HSE06 on r2SCAN+rVV10 geometries gives Be-substituted polar orthorhombic HfO2 with Be on 3.12% of cation sites and 1.56% of the O sites vacant to compensate it ((111) film at -2% biaxial strain, one quasi-random Hf31BeO63 cell, uniform polarization reversal through the tetragonal structure) (remark: the tetragonal structure is distorted) a calculated Eg (at the transition state) of 6.02 eV.

r2SCAN+rVV10 on rescaled rev-vdW-DF2 geometries gives inward diffusion of Cl at the Si-terminated tetragonal WSi2(112) surface (1.2 Cl atoms/nm², from its most stable site on the surface to that 2.15 to 4.3 Å deep) (remark: not checked against measurements; the saddle leads to a state with a displaced host atom) an overall activation barrier Ea (not ZPE-corrected) of 10.76 eV.